First-principles data

Within PET-OMat-S (machine-learned potential), AgTlGeSe4 (space group I-4) (remark: without LO-TO splitting) is found to have a highest phonon wavenumber at q = 0 (without LO–TO splitting) of 254 cm-1.